DFT results

ZnSnMg2O4 (Pmm2, No. 25) by r2SCAN+rVV10 => incompressibility 122 GPa